{"compound": "In2Tl3P3S3", "space_group": "No. 25", "method": "MS1", "cell volume per atom [A^3/atom]": 28.3}